| crystal | space group | functional | spin splitting ΔEVB [meV] | valence-band linear Rashba/Dresselhaus spin-splitting coefficient [eV Å] | spin splitting of the conduction band [meV] | conduction-band spin-splitting constant α [eV Å] |
|---|---|---|---|---|---|---|
| Li4RaB2N4 | C2/c | r²SCAN + spin-orbit coupling | 0.00 | 0.00 | 0.00 | 0.00 |